Computed values

tetragonal MoRu₄Al₃ [P4/mmm, #123] | HSE06 | density of states within about 0.2 eV of the Fermi level 0.230 states/eV per atom | shear modulus (Hill average) 135.2 GPa | Young's modulus (Hill average) 344.5 GPa | elastic constant C11 441.3 GPa | elastic constant C12 167.0 GPa | elastic constant C13 154.9 GPa
orthorhombic Ti₂W₅ [Fmmm, #69], -1.5% biaxial strain parallel to (001) | r²SCAN | density of states within about 0.2 eV of the Fermi level 0.846 states/eV per atom | energy relative to the unstrained cell 11.11 meV/atom | mean in-plane stress, positive in tension -7.230 GPa